Calculated properties

Q: What does PET-MAD-S 1.6 (machine-learned potential) give for a tetragonal As2BaIr2(100) slab (I4/mmm) (thickness t = 8.1 Å)?
A: The γ_surf is 0.9 J m-2.

Task: estimate the vdW-DF-C09 result for a neutral Rh interstitial in RuRhAl12 (Amm2) (28-atom cell).
Answer: DOS within ~0.4 eV of E_F 0.334 states/eV per atom

Q: What does r2SCAN+SOC give for a rhombohedral PtRu6(10-11) slab (R-3m) (thickness t = 9.3 Å)?
A: The DOS within ~0.2 eV of E_F is 1.326 states/eV per atom.

Q: What does MACE-MPA-0 (machine-learned potential) give for tetragonal GaNi2Si (P4/mmm)?
A: The V/N is 12 Å³ per atom.

Task: estimate the SCAN result for a monoclinic GaI5Na4(100) slab (C2/m) (thickness t = 6.6 Å).
Answer: E_vac − E_CBM 2.3 eV

Q: What does OFR2 give for Nb(Zr) (4-fold site) in orthorhombic AsSi2Zr5 (Fmmm) (1 of 20 replaced)?
A: The DOS within ~0.4 eV of E_F is 0.790 states/eV per atom.

Task: estimate the r2SCAN result for orthorhombic Au2Cu2Ni5 (Immm).
Answer: DOS within ~0.4 eV of E_F 0.962 states/eV per atom, DOS spin polarization near E_F -64.29 % and max. atomic spin moment m_s 0.592 Bohr magnetons

Task: estimate the vdW-DF result for monoclinic Co2TaTe3 (P2_1/m).
Answer: DOS within ~0.4 eV of E_F 0.754 states/eV per atom, DOS spin polarization near E_F -34.37 % and max. atomic spin moment m_s 1.251 Bohr magnetons

Task: estimate the r2SCAN result for a monoclinic HfN4Sc5(100) slab (C2/m) (thickness t = 6.7 Å).
Answer: work function φ 2.6 eV

Task: estimate the r2SCAN result for a neutral Sc-on-S antisite in ScZrS (P4/nmm) (24-atom cell).
Answer: mean radial shift ⟨Δr⟩ of the defect's first neighbours (negative if inward) 0.150 angstrom and largest displacement magnitude among host-lattice atoms 1.023 angstrom

Task: estimate the GAM result for rhombohedral N5NbTi3Zr (R3m).
Answer: DOS within ~0.4 eV of E_F 0.436 states/eV per atom

Task: estimate the PBEsol result for a neutral Ti vacancy (site 1 of 2) in ScTi2VO6 (R3) (40-atom cell).
Answer: DOS within ~0.4 eV of E_F 0.403 states/eV per atom, DOS spin polarization near E_F 32.32 %, total magnetic moment per cell 11.59 Bohr magnetons and max. atomic spin moment m_s 1.817 Bohr magnetons

Task: estimate the PBEsol result for trigonal As2GeHf6 (P31m).
Answer: DOS within ~0.4 eV of E_F 0.452 states/eV per atom

Task: estimate the HSE06 result for a rhombohedral Al3HfPd4(11-20) slab (R-3m) (thickness t = 11.0 Å) (remark: doubtful: it includes the strain energy of another functional's geometry).
Answer: γ_surf 1.4 J m-2

Task: estimate the PBEsol result for a (10-10) film of Fe2Ge (around 11 angstroms thick, outermost iron swapped out for cobalt).
Answer: DOS within ~0.2 eV of E_F 0.775 states/eV per atom, DOS spin polarization near E_F -54.35 % and max. atomic spin moment m_s 2.430 Bohr magnetons

Task: estimate the PBEsol result for tetragonal Ca2GaSr (P4/mmm).
Answer: minimum optical phonon frequency ω_min at the Γ point (imaginary modes negative) 58.46 1/cm

Q: What does BEEF-vdW give for a sheet of ScClI2 (C2/m) (1 layer)?
A: The E_vac − E_CBM is 4.4 eV.

Q: What does PBEsol give for the (100) surface of Zr2CSi (Pmn21) (6.4 Å film)?
A: The γ_surf is 1.9 J m-2.

Task: estimate the r2SCAN+D3(BJ) result for orthorhombic BiSbSe3 (Pmn2_1).
Answer: formation energy -0.4 eV/atom

Q: What does HSE06 give for the (10-10) surface of BaNi2Si (P63/mmc) (13.9 Å film)?
A: The work function φ is 2.8 eV.

Q: What does PBEsol give for neutral V(Mo) (site 2 of 2) in tetragonal Mo2Ta3 (P4/mmm) (40-atom supercell)?
A: The DOS within ~0.4 eV of E_F is 0.885 states/eV per atom.

Task: estimate the HSE06 result for rhombohedral Ag13O25SSc13 (R3).
Answer: a 11.66 angstrom and c-axis length 18.73 angstrom

Task: estimate the vdW-DF-cx result for a rhombohedral tin sesquiselenide(0001) slab (R-3c) (thickness t = 9.7 Å).
Answer: DOS within ~0.2 eV of E_F 0.668 states/eV per atom

Task: estimate the HSE06 result for Cl(Se) (site 1 of 2) in monoclinic Hg2SeTe3Zn2 (Pm) (1 of 4 replaced) (remark: doubtful: it includes the strain energy of another functional's geometry).
Answer: substitutional energy 0.7 eV